DFT results

Compound  Case  Functional  Remark  Result
the reaction N2H4* → 2 NH2* on Mo(321) precovered with 7.2 Cl per nm²  1.11 nm² cell  harmonic transition-state theory on RPBE//rev-vdW-DF2  any barrier to entering the layer is left out  log10 of the reaction probability per collision from the gas (300 °C, if the layer doesn't block it) -3.3
reaction Ru(CH2CHCHCH2)(PhEt)* → Ru(PhEt)* + CH2CHCHCH2* on Ru(0001) precovered with 3.8 NH per nm²  1.59 nm² cell, PhEt: ethylbenzene  harmonic transition-state theory on rev-vdW-DF2  this method missed its lab check on clean surfaces' barriers; the barrier may be far too high, as the path may not begin at the reactant's lowest pose; DFT didn't follow the whole path; may be too fast, as any rise to the separated fragments isn't counted  log10 of the reaction probability per collision from the gas (300 °C, if the layer doesn't block it) 0.0
the reaction AlH2(CH3)* → AlH(CH3)* + H* on Al/Ru-terminated RuAl(110)  -  harmonic transition-state theory on rev-vdW-DF2  this method missed its lab check on barriers  log10 of the reaction probability per collision from the gas (300 °C) 0.0
elementary step Co(CH2CHCH2)(CO)3* → Co(CO)3* + CH2CHCH2* over the Si termination of CoSi2(111) in the presence of preadsorbed cobalt (6.1 atoms/nm²)  slab cell with a surface area of 1.49 nm²  harmonic transition-state theory on optB88-vdW//rev-vdW-DF2  the same calculation in rev-vdW-DF2 missed its lab check on clean surfaces' barriers; the barrier may be far too high, as the path may not begin at the reactant's lowest pose; a lower path, on which other bonds change too, may exist; only an estimate, as no saddle converged; may be too fast, as any rise to the separated fragments isn't counted  log10 of the reaction probability per collision from the gas (300 °C) 0.0
the reaction AlH3(N(CH3)3)* → AlH3* + N(CH3)3* on Al/Sc-terminated Al3Sc(111) precovered with 3.4 N(CH3)2 per nm²  1.16 nm² cell  harmonic transition-state theory on rev-vdW-DF2  this method missed its lab check on clean surfaces' barriers; the layer rearranges into a higher form than its reference, and a lower one may exist; only an estimate, as no saddle converged; may be too fast, as any rise to the separated fragments isn't counted  log10 of the reaction probability per collision from the gas (300 °C, if the layer doesn't block it) -3.5
CH3CH2OH(ad) → CH2CH2OH(ad) + H(ad) on EtCp/Rh(111) (EtCp precoverage 1.9 × 10¹⁴ cm⁻²)  slab cell with a surface area of 1.57 nm²  harmonic transition-state theory on RPBE//rev-vdW-DF2  any barrier to entering the layer is left out  log10 of the reaction probability per collision from the gas (300 °C, if the layer doesn't block it) -11.5
reaction Ir(MeCp)(cod)* → Ir(cod)* + (MeCp)* on Ir(211) precovered with 5.5 H per nm²  1.82 nm² cell, cod: 1,5-cyclooctadiene  harmonic transition-state theory on optB88-vdW//rev-vdW-DF2  the same calculation in rev-vdW-DF2 missed its lab check on clean surfaces' barriers; any barrier to entering the layer is left out; may be too fast, as any rise to the separated fragments isn't counted  log10 of the reaction probability per collision from the gas (300 °C, if the layer doesn't block it) 0.0
the reaction HI* → H* + I* on Al/Ir-terminated IrAl(110) precovered with 4.9 I per nm²  1.02 nm² cell  harmonic transition-state theory on r2SCAN+rVV10//rev-vdW-DF2  the same calculation in rev-vdW-DF2 missed its lab check on clean surfaces' barriers; any barrier to entering the layer is left out  log10 of the reaction probability per collision from the gas (300 °C, if the layer doesn't block it) 0.0
reaction SiCl4* → SiCl3* + Cl* on Si-terminated TaSi2(10-12) precovered with 7.9 Cl per nm²  slab cell with a surface area of 1.53 nm²  harmonic transition-state theory on RPBE//rev-vdW-DF2  the layer has a lower arrangement that the search missed; the barrier may be too high, as the path starts above the reactants' lowest state; the surface itself rearranges; counts from the reactant's rearranged layer; the top may be too high, as its layer is in a higher form than the reactant's; may include a further rebuilding of the surface; DFT didn't follow the whole path; may be too fast, as any rise to the separated fragments isn't counted  log10 of the reaction probability per collision from the gas (300 °C, if the layer doesn't block it) -34.4